Simulation summary

| crystal | space group | expt. | method | magnetic moment [μB per atom] |
|---|---|---|---|---|
| Tl2Cd2ICl5 | Imm2 | - | r2SCAN+rVV10 | 0.00 |
| LaCo2Zn2 | I4/mmm | - | DFT (r2SCAN) | 0.00 |
| Sc2MnIr5B2 | P4/mbm | saturation moment per atom 0.12 μB (approximate) | DFT-PBE | 0.00 |
| FeIrGeAs | P21/m | - | DFT (r2SCAN) | 0.00 |
| Ta4Nb2As3 | Amm2 | - | DFT-PBE | 0.00 |
| WCl3 | Pm-3m | - | r2SCAN+rVV10 | 0.00 |
| Cs2ThI6 | P-3m1 | - | DFT-PBE | 0.00 |
| TeS7Cl2 | Cm | - | r2SCAN+D4 | 0.00 |